{"compound": "low-density a-InGaZnO4 model with ρ = 5.24 g·cm⁻³", "system": "In atom (with a share of the trapped electrons; neighbours O at 2.11, 2.12 and 2.18 Å; nearest metal In at 2.67 Å; 2.66 Å from the defect) at interstitial H (charge -1; as a hydroxyl; nearest metals Ga at 2.6 Å, In at 2.7 Å, In at 2.7 Å, In at 2.9 Å and Zn at 3.0 Å)", "method": "DFT-r2SCAN", "remark": "not checked against measurements; a learned potential made the glass; metals trap two of the electrons, and in HSE06 such forms are almost never as stable as charge +1; includes a lasting rearrangement of the glass; without the cell's charged background, about 0.2 eV higher per unit of positive charge; with the core hole its sign may differ", "In 1s binding energy shift in the initial-state approximation, relative to the In mean in the pristine film [eV]": 0.36, "initial-state indium 1s core-electron binding energy minus that of the same atom without the defect [eV]": 0.57}
{"compound": "non-crystalline HfO2 with 6.7 F atoms per square nanometre", "system": "reaction Hf* + F* + CH3OH(g) → Hf(OCH3)* + HF(g) at a top Hf atom (originally bonded to 5 F and 1 O), 1.19 nm² surface cell", "method": "ωB97M-V//r²SCAN+rVV10", "remark": "not checked against measurements; one patch of a glass that a learned potential made; the surface is metastable, as it has a lower form", "ligand-uptake reaction energy [eV]": 0.01}
{"compound": "OH-terminated amorphous SiO2 (4.1 OH nm⁻²)", "system": "reaction [C4H12NSi]* + Ru(acac)2(CO)2 → [C4H12NSi]Ru(acac)2(CO)* + CO (Ru(acac)2(CO)2 = bis(acetylacetonato)dicarbonylruthenium) at a full inhibitor layer of bis(dimethylamino)dimethylsilane (bound by SiMe2(NMe2)2 + H* → SiC4H12N* + C2H7N; 2.1 per nm²), A = 1.45 nm², P = 10 Pa", "method": "transition-state theory on r²SCAN+rVV10", "remark": "not checked against measurements; one patch of a glass that a learned potential made; the slab has a lower form; with estimated vibrations", "log₁₀ of the net reaction rate per surface site (s⁻¹) at 150 °C, side reactions ignored": -21.7, "log₁₀ of the net reaction rate per surface site (s⁻¹) at 250 °C, side reactions ignored": -18.3, "log₁₀ of the net reaction rate per surface site (s⁻¹) at 350 °C, side reactions ignored": -16.0}
{"compound": "rutile tin dioxide", "system": "missing O atom neighboring an Al-on-Sn substitution, charge +2, spin 1/2, about Cs symmetry, nucleus: O with 1 Al at 1.91 Å and 2 Sn at 2.12 to 2.13 Å, 2.63 Å from the atom with the most spin, mean of 2 alike", "method": "DFT-HSE06", "oxygen-17 hyperfine interaction tensor eigenvalue closest to zero [MHz]": -0.07, "oxygen-17 hyperfine interaction tensor eigenvalue with the middle absolute value [MHz]": -0.27, "¹⁷O principal hyperfine coupling constant (largest in magnitude) [MHz]": -28.0, "core spin-polarisation contribution to A_iso(¹⁷O) [MHz]": 7.68}
{"compound": "Si(100)-(2×1), with one F on each dimer atom", "system": "C atom (in C3H9Si; bonded to 3 H and Si; one of 3 alike) of reacted SiHMe3 (split into C3H9FSi (with F from the slab, with no bond to the surface) and H (on Si)), coverage 0.85 per nm²", "method": "r²SCAN+rVV10", "remark": "other products may be lower", "C–H bond length [Å]": 1.09, "C–Si bond length [Å]": 1.85, "height above the topmost non-hydrogen atom of the adsorbate-free surface [Å]": 2.8}
{"compound": "Ru (0001), bare", "system": "reaction [C4H10O3P]H* + MoO2Cl2 → [C4H10O3P]MoOCl2(OH)* at a full inhibitor layer of butylphosphonic acid (bound by BuPO3H2 → PC4H10O3* + ½ H2; 5.7 per nm²), 1.57 nm² supercell", "method": "r²SCAN+rVV10", "remark": "an inhibitor lifts off the surface, over an unknown barrier; an unconfirmed saddle; its electronic state is in doubt; the reference layer relaxed to a lower form", "shorter forming-or-breaking H-O distance at the TS [Å]": 1.17, "transition-state H-O distance of the reacting pairs, longer of the two [Å]": 1.24, "reacting Mo···O separation at the transition state [Å]": 2.16}
{"compound": "clean TiN(100) surface", "system": "reaction Ru(EtCp)2 → C14H17Ru* + H* (by C-H scission, on the surface's metal atoms; Ru(EtCp)2 = bis(ethylcyclopentadienyl)ruthenium) at a full inhibitor layer of hexamethyldisilazane (bound by SiMe3(NHSiMe3) → Si2C6H18N* + ½ H2; 1.7 per nm²), A = 1.78 nm², P = 10 Pa", "method": "transition-state theory on r²SCAN+rVV10", "remark": "not checked against measurements; its electronic state is in doubt; with estimated vibrations", "Arrhenius activation energy of the reaction from the adsorbed state at 250 °C [eV]": 2.20, "log10(A / s⁻¹) for the reaction from the adsorbed state at 250 °C": 13.5, "log10 of the forward rate constant from the adsorbed state (s⁻¹) at 250 °C": -7.7, "log10(k_−1/s⁻¹) for the reverse step at 250 °C": 6.3, "log10 of the reactive uptake coefficient at 250 °C": -16.9}
{"compound": "Mo(110)-(2×1) with 0.5 ML of O in threefold hollow sites", "system": "O atom (in O4Ru; bonded to Ru, and to 3 Mo of the surface; one of 2 alike) of reacted RuO4 (split into O3Ru (on Mo) and O (on Mo)), areal coverage of 0.89 per square nanometer", "method": "r²SCAN ΔSCF on r²SCAN+rVV10 geometries", "remark": "its lab check passed, but had no case like this; other products may be lower", "O 1s binding energy (referenced to the Fermi level, calibrated to one measured line) [eV]": 530.12}